First-principles data

| formula | symmetry | system | functional | formation enthalpy [eV per atom] |
|---|---|---|---|---|
| Ag16In7SbB8S32 | P1, no. 1 | ISPIN = 1 | HSE06 | -0.4 |
| vacancy-ordered double perovskite Rb2PdBr6 | - | - | r²SCAN+rVV10 | -1.1 |
| Sr23Ca8YO32 | P4/mmm, no. 123 | - | r²SCAN0 | -3.0 |
| SnC2O4 | C2/c, no. 15 | - | r²SCAN+rVV10 | -1.3 |
| ZrTiAs2 | P4/mmm, no. 123 | - | r2SCAN | -1.1 |
| Zr6TlAl | P4/mmm, no. 123 | - | r2SCAN | -0.2 |
| LiPd2Sb2 | C2/m, no. 12 | - | r2SCAN | -0.5 |
| spinel Ni2GeO4 | - | - | r2SCAN | -1.5 |